Computed values

orthorhombic SnGeSi2O8 in Pmmm, orthorhombic, uniaxial [010] strain of +2.4%, laterally clamped
functional: rSCAN
computed smallest direct gap: 2.990 eV